DFT results

Q: What does r2SCAN with HSE06's shift give for a-Se-Ge-In (23 at.% Ge and 12 at.% In, balance Se) (remark: a learned potential made the glass)?
A: The refractive index at 1550 nm is 2.514.

Task: estimate the r2SCAN+rVV10 result for a-C:H (15 at.% H, 2.180 g/cc) (remark: a learned potential made the glass; this method failed its lab check; its conductivities tend to be low).
Answer: Allen-Feldman thermal conductivity (600 K) 2.32 W/(m K)